* BaGa₄C₅ in P2₁/m: r²SCAN+rVV10 ΔH_f -0.20 eV atom⁻¹
* SrYO₂ in P2₁/m: r2SCAN ΔH_f -3.10 eV atom⁻¹
* VFe in Pm3̄m: r2SCAN ΔH_f -0.06 eV atom⁻¹
* Nb₃Ag₅ in P4/mmm: r2SCAN ΔH_f 0.08 eV atom⁻¹